rVV10 run on PbGeCTe (R3m) finished: D_calc = 6.133 g/cm³, average distance from each atom to its closest neighbor = 2.250 angstrom, cell length a = 3.970 angstrom, first-shell ⟨d⟩ at the Ge site = 1.876 angstrom
DFT-PBEsol run on YAuOS (#156) (remark: doubtful: the gap is so narrow that the bands may be inverted) finished: direction-averaged hole mass mh (harmonic mean) = 1.070 mₑ
LAK run on tetragonal spinel LiZnNbO₄ (#95) (remark: doubtful: it includes the strain energy of another functional's geometry) finished: formation energy = -2.4 eV per atom
MACE-MPA-0 (machine-learned potential) run on SrCaHfAlO₆ (#216), -3% biaxial strain in the (001) plane finished: ΔE vs. the undeformed cell = 22.06 meV per atom, average in-plane normal stress (+ tensile, − compressive) = -10.09 GPa
PBE+D3(BJ) run on hafnium zirconium tin sulfide Hf₂ZrSnS₈ (#10) finished: cell volume per atom = 22 Å³ per atom
DFT-PBE run on antifluorite K₂Se (#225) (remark: doubtful) finished: direction-averaged hole mass mh (harmonic mean) = 3.074 mₑ
PET-OMat-S (machine-learned potential) run on TaNbMo2P4 (Imm2), -0.8% biaxial strain in the (100) plane finished: cell volume per atom = 15 Å³ per atom
LDA (VWN) run on ordered Sn₀.₅Ge₀.₅O (#129), +1.6% biaxial strain in the (001) plane finished: electron effective mass = 0.29 mₑ
DFT-PBE run on lanthanum oxide La₂O₃ (#164), on the lattice of Y2O3 (remark: without LO-TO splitting) finished: maximum zone-center phonon frequency (no LO-TO splitting) = 510 cm^-1
SevenNet-0 (machine-learned potential) run on tungsten chromium nitride WCr₃N₄ (#187), -2.4% biaxial strain in the (11-20) plane finished: ΔE vs. the undeformed cell = 13.67 meV per atom, average in-plane normal stress (+ tensile, − compressive) = -9.673 GPa
MACE-MPA-0 (machine-learned potential) run on Al₃As₂Sb (#156), on the lattice of Ga3As2Sb finished: elastic stiffness constant C44 = 25.52 GPa, Voigt-Reuss-Hill Poisson ratio ν_VRH = 0.294, longitudinal wave velocity of the polycrystalline aggregate = 5.066 km/s, aggregate shear-wave velocity VS = 2.738 km/s, ΘD (elastic) = 308.2 K
DFT-r2SCAN run on LiSbCr₄O₈ (#44) finished: electron effective mass = 0.82 mₑ